Computed values

* OH-terminated amorphous SiO2 (4.1 OH nm⁻²), reaction O-H* + TiI4 → O-TiI3* + HI at a full inhibitor layer of (dimethylamino)trimethylsilane (bound by SiMe3(NMe2) + H* → SiC3H9* + C2H7N; 2.8 per nm²), less one molecule per cell,, 1.45 nm² supercell, gas pressure 10 Pa: transition-state theory on ωB97M-V//r2SCAN+rVV10 (remark: not checked against measurements; one patch of a glass that a learned potential made; the slab has a lower form; with estimated vibrations) log10 of the net rate per site in s⁻¹ at 250 °C, for this reaction in the absence of competing ones -2.4, log10 of the net rate per site in s⁻¹ at 400 °C, for this reaction in the absence of competing ones -2.1, log10 of the net rate per site in s⁻¹ at 550 °C, for this reaction in the absence of competing ones -1.8
* aminated m-HfO2(001) with 3.8 bridging NH2/nm² and 3.8 bridging OH/nm², reaction HfCl4 → HfCl3* + Cl*, cell footprint 1.06 nm²: rev-vdW-DF2//r2SCAN+rVV10 (remark: not checked against measurements; the slab has a lower form) ΔE, separated reactants → adsorbed products -1.34 eV
* Ru(0001) (clean surface), reaction Ru(acac)2(CO)2 → Ru(acac)(CO)2* + acac* (Ru(acac)2(CO)2 = bis(acetylacetonato)dicarbonylruthenium) at a full inhibitor layer of butanethiol (bound by BuSH → C4H9S* + ½ H2; 5.7 per nm²), less one molecule per cell,, 1.57 nm² supercell, gas pressure 10 Pa: transition-state theory on rev-vdW-DF2//r2SCAN+rVV10 (remark: not checked against measurements; from a constrained structure, not a true saddle; with estimated vibrations) log10 of the forward rate constant from the adsorbed state (s⁻¹) at 250 °C -32.0
* clean (100)-oriented TiN surface, reaction AlH3(NMe3) → AlH2(NMe3)* + H* (AlH3(NMe3) = trihydrido(trimethylamine)aluminium), cell footprint 1.16 nm²: RPBE//r2SCAN+rVV10 (remark: r2SCAN+rVV10 missed its lab check on barriers; its electronic state is in doubt) transition-state energy relative to the adsorbed state 1.69 eV, TS energy relative to separated reactants 0.83 eV
* W(110) (clean surface), reaction HfCp(NMe2)3 → Hf(C5H5)(NMe2)2* + NMe2* (HfCp(NMe2)3 = (cyclopentadienyl)tris(dimethylamido)hafnium) at a full inhibitor layer of butyltrihydroxysilane (bound by Si(nBu)(OH)3 → SiC4H11O3* + ½ H2; 5.4 per nm²), 1.48 nm² supercell, gas pressure 10 Pa: transition-state theory on optB88-vdW//r2SCAN+rVV10 (remark: not checked against measurements; a surface atom is drawn up, over an unknown barrier; from a constrained structure, not a true saddle; with estimated vibrations) log10 of the forward rate constant from the adsorbed state (s⁻¹) at 250 °C -91.5
* Cu(110) (clean surface), reaction HfCl4 → HfCl3* + Cl* at a full inhibitor layer of butanethiol (bound by BuSH → C4H9S* + ½ H2; 5.6 per nm²), less one molecule per cell,, cell footprint 1.08 nm²: rev-vdW-DF2//r2SCAN+rVV10 (remark: not checked against measurements; the inhibitors move aside, over an unknown barrier; the top may be a constrained point on the way into the layer) TS energy relative to separated reactants 0.96 eV, inhibitor-induced shift in transition-state energy (inhibited minus uninhibited surface, each at its best site) 2.18 eV